Crystal	Space group	System	Method	Electrical resistivity due to phonon scattering at 77 K in the Ziman approximation, using r2SCAN with any correction for spin-orbit interaction [μΩ-cm]
AcInBiSb (actinium indium bismuth antimonide)	#11	spin-orbit: if heavy	the Boltzmann equation for a metal (r2SCAN, scaled by Ziman's formula, with PBEsol's spin-orbit correction)	13.52
LuTe3	Cmcm	spin-orbit: if heavy	the Boltzmann equation for a metal (r2SCAN, scaled by Ziman's formula, with PBEsol's spin-orbit correction)	5.91